Hf2Te (C2/m) was studied in PBEsol, where its enthalpy of formation equals -0.50 eV/atom.
Within B3LYP, Sr13LuCu27PdO28 (P1) is found to have an enthalpy of formation of -1.63 eV/atom.
SrMg2Te3 (Pnma) was studied in r2SCAN+rVV10, where its enthalpy of formation equals -1.28 eV/atom.
Within r2SCAN, LuFe4P2 (P42/mnm) is found to have an enthalpy of formation of -0.62 eV/atom.
Ni2Pt3 (P-1) was studied in r2SCAN, where its enthalpy of formation equals -0.08 eV/atom.
Within r2SCAN0, Al2HfO5 (Cmcm) is found to have an enthalpy of formation of -3.47 eV/atom.
Within HSE06, Zn3MoN4 (Pnma) is found to have an enthalpy of formation of -0.19 eV/atom.
Within HSE06+D3, KBeAs (P4/nmm) is found to have an enthalpy of formation of -0.47 eV/atom.